First-principles data

crystal, symmetry, functional, shifted height of the branch point above the valence-band top [eV]
AsCdFSr, P4/nmm, derived from HSE06 and from an estimate of the branch point (r2SCAN+rVV10), 0.02
Sr5Cd3Sb3F7, P3, derived from HSE06 and from an estimate of the branch point (r2SCAN+rVV10), -0.43